According to DFT-r2SCAN, orthorhombic Na(NH3)NH2 (Pmn21) has a volumetric mass density of 1.29 g/cm³, a ΔE vs. competing phases of 12 meV per atom and an E_coh per atom of 3.16 eV atom⁻¹.
According to r2SCAN+rVV10, BaHg2ZnTe4 (I-42m) has a volumetric mass density of 7.14 g/cm³, a ΔE vs. competing phases of 79 meV per atom, an E_coh per atom of 2.59 eV atom⁻¹ and a density of states at the Fermi level of 0.09 per eV per atom.